Q: What does LAK on r2SCAN geometries give for a Ga atom (bonded to 4 O; 3.26 Å from the defect) at an O vacancy (charge +2; the missing O was bonded to 1 In and 3 Zn; nearest metals Zn at 1.9 Å, Zn at 2.1 Å, In at 2.6 Å, Zn at 2.9 Å and Ga at 3.3 Å) in InGaZnO4 (amorphous, quench rate = 270 K/ps) (remark: such values missed their lab check; a learned potential made the glass; includes a lasting rearrangement of the glass; the sign means little, as η is near 1)?
A: The NQCC C_Q for Ga-71 is -15.7 MHz.

Task: estimate the HSE06 on r2SCAN geometries result for a Ga atom (neighbours O at 1.86, 1.89, 1.89, 1.97 and 2.04 Å; nearest metal Ga at 2.93 Å; 2.09 Å from the defect) at an O vacancy (charge +2; the missing O was bonded to 3 Ga; nearest metals Ga at 2.1 Å, Ga at 2.1 Å, Ga at 2.3 Å, Ga at 2.7 Å and Ga at 3.1 Å) in glassy Ga2O3 (remark: such values missed their lab check; a learned potential made the glass).
Answer: NQCC C_Q for Ga-71 -14.7 MHz and EFG tensor asymmetry 0.74